Computed values

the reaction CH2C* → CHC* + H* on Al/Ru-terminated RuAl(110); harmonic transition-state theory on RPBE//rev-vdW-DF2; log10 of the forward rate constant in s⁻¹ (200 °C): 6.4; log10 of the forward rate constant in s⁻¹ (300 °C): 7.6; log10 of the forward rate constant in s⁻¹ (400 °C): 8.5; log10 of the backward rate constant in s⁻¹ (300 °C, per site at unit coverages): 8.1
Be-doped 3C-SiC (F-43m) with 6.25% of the Si sites substituted (3.0×10²¹ cm⁻³), periodic dopant array, charge state q = 0, cell fixed to the undoped r2SCAN lattice, local symmetry -43m, no SOC; TASK on r2SCAN geometries (remark: the same calculation in HSE06 missed its lab check; another form is close in energy, and other methods may prefer it); optical effective mass (undoped host with as many holes in rigid bands): 0.727 m_e; unscreened plasma energy (undoped host with as many holes in rigid bands): 3.39 eV
amorphous indium gallium zinc oxide with an atomic ratio of In:Ga:Zn = 1:1:2, Zn atom (bonded to 4 O; 2.88 Å from the defect) at interstitial H (charge +1; as a hydroxyl; nearest metals In at 2.7 Å, In at 2.8 Å, Zn at 2.9 Å, Zn at 2.9 Å and Ga at 3.1 Å); r2SCAN meta-GGA (remark: such values missed their lab check; a learned potential made the glass); quadrupole coupling C_Q of ⁶⁷Zn: 29.5 MHz; field-gradient asymmetry η: 0.47
clean Mo(110), band of the C-H stretch of CH3 bonded to Mo and Si (the 3rd highest in wavenumber of 3 such; one mode per cell) at the reacting site after the step SiHMe3 → SiMe3* + H*, 1.1 nm² surface cell; rev-vdW-DF2 (remark: not checked against measurements; the product may have lower forms); infrared intensity (per cell, field normal to the surface): 0.3 km/mol